Computed values

Crystal; Theory; Remark; Shortest bond from adsorbate C to surface Al [Å]; Shortest bond from adsorbate C to surface Cu [Å]; Longest C-C bond length within the adsorbate [Å]; C-H bond length within the adsorbate [Å]
CHCHCHCC adsorbed on Al/Cu-terminated η2-CuAl(001) (axes b < c < a); rev-vdW-DF2; the surface itself rearranges; 1.93; 1.94; 1.48; 1.10